First-principles data

Calculations on substitutional Sb on the Sn site in Ga2 Sn1 Ti5 (Fmmm) (site fraction 1/4) with DFT-LDA yield a N(E) within ~0.4 eV of EF of 1.286 states/eV per atom.

Calculations on substitutional Pb on the Ag site in Ag6 Ba2 Sr1 (P6/mmm) (doped with 5.56% lead) with TASK yield a N(E) within ~0.4 eV of EF of 0.368 states/eV per atom.

With r2SCAN-L, we obtain for a neutral O vacancy (next to 2 Ru) in Ba3Ru2ZnO9 (P-3m1) (30-atom cell) (remark: doubtful: the average over energy may be far from the value at the Fermi level itself, and can even change the other way) a N(E) within ~0.4 eV of EF of 0.675 states/eV per atom.

With DFT (PBEsol), we obtain for substitutional Zr on the Al site in τ-manganese aluminum (site fraction 1/16) a N(E) within ~0.4 eV of EF of 0.626 states/eV per atom, a near-EF spin polarization of -44.16 %, a net μ_spin per cell of 35.02 μB and a max. atomic spin moment ms of 2.313 μB.

Calculations on CrW5Os2S8 (P1) with r2SCAN meta-GGA yield a N(E) within ~0.4 eV of EF of 0.401 states/eV per atom, a polycrystalline shear modulus in the Voigt-Reuss-Hill approximation of 79.53 GPa, an E_VRH of 202.8 GPa, a W3OsS4–Cr3OsS4 mixing energy (P-1 endmembers as reference) of 3.806 meV per atom, a Voigt-Reuss-Hill Poisson ratio ν_VRH of 0.275 and an aggregate compressional wave velocity VP of 4.919 km/s.

With HSE06 hybrid DFT, we obtain for substitutional Mn on the Fe site in Al3 Fe1 Ru4 (P4/mmm) (site fraction 1/4) a N(E) within ~0.4 eV of EF of 0.462 states/eV per atom, a near-EF spin polarization of 2.88 %, a net μ_spin per cell of 0.447 μB and a max. atomic spin moment ms of 3.543 μB.

Calculations on double perovskite barium dysprosium niobate with TASK yield a N(E) within ~0.4 eV of EF of 0.420 states/eV per atom, a near-EF spin polarization of -99.98 % and a max. atomic spin moment ms of 4.775 μB.

With DFT-LDA, we obtain for substitutional Sb on the Si site in Ag3 Ge1 Si2 Y3 (P31m) (site fraction 1/6) a N(E) within ~0.4 eV of EF of 0.248 states/eV per atom.

Calculations on neutral O at an interstitial site in ordered TaSe1.5Te0.5 (P-6m2) (periodic cell with 36 atoms) with rev-vdW-DF2 (remark: doubtful: the cells may differ in a second way, such as a distortion that only some of them made, so their differences needn't come from the stated change) yield a N(E) within ~0.4 eV of EF of 0.671 states/eV per atom.

With HSE06 hybrid DFT, we obtain for In1 N2 Zr3 (P6_3/mmc) a N(E) within ~0.4 eV of EF of 0.400 states/eV per atom.

Calculations on Al8 Co1 La2 (P4/mmm) with DFT (PBEsol) yield a N(E) within ~0.4 eV of EF of 0.362 states/eV per atom.

With HISS, we obtain for Cu4 Ga3 La2 Sn1 (C222) a N(E) within ~0.4 eV of EF of 0.410 states/eV per atom.